| Compound | Space group | Case | Functional | Remark | Highest Γ-point phonon frequency [cm⁻¹] |
|---|---|---|---|---|---|
| hexagonal Y3Sc3CuSi2 | P-62m | - | PET-MAD-S 1.6 (machine-learned potential) | without LO-TO splitting | 272 |
| tetragonal Ca3Ag2Ga | P4/mmm | - | PBEsol | without LO-TO splitting | 179 |
| tetragonal ZnAc2O4 | I4/mmm | - | PBEsol | without LO-TO splitting | 607 |
| tetragonal Zr4AuGe | I422 | - | HSE06 | without LO-TO splitting | 225 |
| trigonal Rb2LiIrBr6 | P-3m1 | under biaxial strain of +2.4% in the (11-20) plane | r2SCAN | without LO-TO splitting | 256 |
| hexagonal NaBC | P-6m2 | - | r2SCAN | without LO-TO splitting | 1075 |
| HfSi5C6 | R3 | +3% biaxial strain in the (0001) plane | r2SCAN | without LO-TO splitting | 837 |
| In7PAs6 | R3m | -2% uniaxial strain along [11-20] | PBEsol | without LO-TO splitting | 311 |